First-principles data

Compound, Symmetry, System, Method, Remark, Substitution energy E_sub [eV]
CuAlGe2P4, I-4, "Sn_Al defect, 1 out of 4", PBEsol, doubtful: it includes the strain energy of another functional's geometry, 1.80
Ge3Si3N8, R3, "Ga_Si defect, 1 out of 6", PBE, -, 2.69
GeSi2N4, Pm, "C_N defect (site 4 of 8), 1 out of 16", MACE-MPA-0 (machine-learned potential), -, 2.59
WMoO6, P4mm, "Nb substituting for W, 1 in 4", LAK, doubtful: it includes the strain energy of another functional's geometry, -0.08
SnGe4Si, P3m1, "Sb_Sn defect, 1 out of 4", PBE, doubtful: it includes the strain energy of another functional's geometry, 0.40
FeCoNi, P3m1, "Zn_Fe defect, 1 out of 9", PET-OMat-S (machine-learned potential), -, -0.08
rock-salt HfC, -, "Y_Hf defect, 1 out of 16", PBE, doubtful: it includes the strain energy of another functional's geometry, 1.94
MgCdZn2O4, Pmm2, "In_Cd defect, in-plane biaxial strain of -3%, (100)-oriented ({100} in the tetragonal setting), 1 of 4 sites doped", AM05, -, -0.37